compound & space group & system & functional & remark & result \\
\hline
Eu₂IP & R3̄m & neutral I monovacancy, 28-atom cell & DFT (PBEsol) & doubtful: the average over energy may be far from the value at the Fermi level itself, and can even change the other way & average DOS within approximately ±0.4 eV of the Fermi level 3.580 states/eV per atom \\
(010) Hf₃PTe₃ surface & P2₁/m & 5.7 Å film & vdW-DF-cx & - & average DOS within approximately ±0.2 eV of the Fermi level 0.405 states/eV per atom \\